{"formula": "OH-terminated α-cristobalite SiO2(101) with 4.9 OH nm⁻² as single silanols", "case": "reaction O-H* + Ti(OMe)4 → O-Ti(OMe)3* + MeOH (first ligand exchange), in-plane supercell area of 1.63 nm²", "xc": "rev-vdW-DF2//r2SCAN+rVV10", "remark": "r2SCAN+rVV10 missed its lab check on barriers", "activation energy from the adsorbed state [eV]": 0.01, "saddle-point energy relative to the reactant asymptote [eV]": -0.91, "reverse barrier from the adsorbed products [eV]": 0.48, "overall activation energy (maximum energy increase from any state to any later state, including desorption) [eV]": 0.77}